First-principles data

Crystal, System, Theory, Remark, log10 of the relative uptake rate on Ru(0001) versus GaN at 150 °C, log10 of the relative uptake rate on Ru(0001) versus GaN at 250 °C, log10 of the relative uptake rate on Ru(0001) versus GaN at 350 °C
"bare Ru(0001) versus GaN(0001), with OH on three in four of the top Ga atoms and H2O on the rest", "initial uptake of bis(ethylcyclopentadienyl)ruthenium with no inhibitor, precursor at 10 Pa", transition-state theory on optB88-vdW//r2SCAN+rVV10 (no better than guessing on published processes), "r2SCAN+rVV10 missed its lab check on sticking probabilities; first steps on ideal surfaces, not a film's selectivity; the slab has a lower form; this approach missed its lab check on selectivity; uptake on GaN may be too low; uptake on Ru(0001) may be too high", 22.1, 18.9, 16.7